First-principles data

Within HSE06+D3, WMoSe4 in Pm is found to have a net moment of 0.0 μB per atom.